DFT results

Task: estimate the rev-vdW-DF2 result for rock-salt InN [Fm-3m].
Answer: density of electronic states g(E) within roughly 0.2 eV on either side of the Fermi level 0.015 states/eV per atom, G_Hill 98.81 GPa, isotropic Young's modulus in the Voigt–Reuss–Hill (VRH) scheme 247.6 GPa, energy relative to wurtzite 168.0 meV/atom, isotropic Poisson ratio (VRH) 0.253 and longitudinal acoustic velocity (polycrystalline average) 5.985 km/s

Task: estimate the MACE-MPA-0 (machine-learned potential) result for YAlInN3 [P3m1].
Answer: single-crystal elastic constant C44 68.11 GPa, isotropic Poisson ratio (VRH) 0.320, longitudinal acoustic velocity (polycrystalline average) 6.413 km/s, S-wave velocity of the polycrystalline material 3.301 km/s and elastic Debye temperature θ_D 479.5 K

Task: estimate the PBEsol result for WP [P-6m2] (ε_biax = +3% in the (0001) plane, all other strains zero).
Answer: average nearest-neighbour interatomic distance 2.490 Å, d_min(P–first shell) 2.490 Å and longest P bond length in the first coordination shell 2.490 Å

Task: estimate the PET-OMAD-S (machine-learned potential) result for Ta2Nb2V3N7 [C2/m].
Answer: G_Hill 104.6 GPa, isotropic Young's modulus in the Voigt–Reuss–Hill (VRH) scheme 277.4 GPa, isotropic Poisson ratio (VRH) 0.327, longitudinal acoustic velocity (polycrystalline average) 6.457 km/s, S-wave velocity of the polycrystalline material 3.278 km/s and elastic Debye temperature θ_D 512.3 K

Task: estimate the LDA result for SnO [Fm-3m] (remark: doubtful: it includes the strain energy of another functional's geometry).
Answer: ΔE_f -1.04 eV atom⁻¹
In the lab, SnO (P4/nmm) shows a formation enthalpy of -68.4 kcal/mol (single crystal, 298 K).

Task: estimate the PBEsol result for delafossite CoPdO2 [R-3m].
Answer: mean atomic volume 10.1 Å^3/atom

Task: estimate the PBE result for InGa2Al3N6 [P3m1].
Answer: computed bandgap energy 1.22 eV

Q: What does PBEsol give for Rb2WI6 [Fm-3m]?
A: The isotropic Poisson ratio (VRH) is 0.301, the longitudinal acoustic velocity (polycrystalline average) is 2.059 km/s, the S-wave velocity of the polycrystalline material is 1.099 km/s and the elastic Debye temperature θ_D is 107.5 K.